Calculated properties

ScCuSe2 (space group P3m1), I substituting for Se (3-fold site), 1 in 18 | DFT-r2SCAN | mean dopant–neighbour distance over the 3 closest atoms: 2.980 angstrom | atomic volume change ΔΩ/Ω_0: 1.060 %